r2SCAN meta-GGA predicts that V2PtC in P63/mmc has a V 3d contribution to N(E_F) in states per eV per V atom of 0.81, a Pt 5d contribution to N(E_F) in states per eV per Pt atom of 0.44 and a C 2p contribution to N(E_F) in states per eV per C atom of 0.044.

r2SCAN meta-GGA predicts that BaCaAg4In2 in #166 has a Ba 5d contribution to N(E_F) in states per eV per Ba atom of 0.83, a Ca 3d contribution to N(E_F) in states per eV per Ca atom of 0.40, an Ag 4d contribution to N(E_F) in states per eV per Ag atom of 0.070, an In 5s contribution to N(E_F) in states per eV per In atom of 0.045 and an In 5p contribution to N(E_F) in states per eV per In atom of 1.14.

r2SCAN meta-GGA predicts that NbSn3 in Imm2 has a Nb 4d contribution to N(E_F) in states per eV per Nb atom of 0.78, a Sn 5s contribution to N(E_F) in states per eV per Sn atom of 0.026 and a Sn 5p contribution to N(E_F) in states per eV per Sn atom of 0.22.

r2SCAN meta-GGA predicts that CaMg3Ag2 in #194 has a Ca 3d contribution to N(E_F) in states per eV per Ca atom of 0.56 and an Ag 4d contribution to N(E_F) in states per eV per Ag atom of 0.024.